Calculated properties

## trigonal ScInAlN3 in P3m1, trigonal, -1.5% strain applied along the [1-100] axis
PET-MAD-S 1.6 (machine-learned potential) results
energy difference ΔE with respect to the unstrained lattice: 2.685 meV per atom
uniaxial stress σ (positive in tension): -5.428 GPa

## GaAlN2 in Cm, +1.5% uniaxial strain along [100]
DFT-r2SCAN results
energy difference ΔE with respect to the unstrained lattice: 2.328 meV per atom
uniaxial stress σ (positive in tension): 4.568 GPa

## Sr2HfS4 in Pbam, -0.5% uniaxial strain along [010]
DFT-r2SCAN results
energy difference ΔE with respect to the unstrained lattice: 0.096 meV per atom
uniaxial stress σ (positive in tension): -0.254 GPa

## monoclinic Ag2ZnSiSSe3 in Cm, monoclinic, (100) biaxial strain, ε = -2.4%
r2SCAN+D3(BJ) results
energy difference ΔE with respect to the unstrained lattice: 7.188 meV per atom
⟨σ_∥⟩ (tension positive): -2.017 GPa